Simulation summary

compound, space group, method, formation energy [eV/atom]
CdHf3N4, #221, rSCAN, -1.43
Rb3Sc2AlSb3H3, #146, PET-MAD-S 1.6+D3(BJ) (machine-learned potential), -0.56